Simulation summary

amorphous oxide with a metal composition of In:Ga:Zn = 2:1:2, Zn atom (bonded to 4 O; 3.97 Å from the defect) at an O vacancy (charge 0; the missing O was bonded to 1 In, 1 Ga and 1 Zn; nearest metals Ga at 1.6 Å, Zn at 1.6 Å, In at 2.0 Å, In at 3.5 Å and Ga at 3.6 Å); HSE06 on r2SCAN geometries (remark: such values missed their lab check; a learned potential made the glass); ⁶⁷Zn C_Q 15.6 MHz
1e⁻ reduction of aqueous [VOCl₂(H₂O)₃]⁺; ωB97M-V/C-PCM//B3LYP-D4 with no outer waters and a literature proton hydration energy (remark: the same calculation in ωB97M-V/SMD missed its lab check); standard reduction potential E° versus the standard hydrogen electrode 2.61 V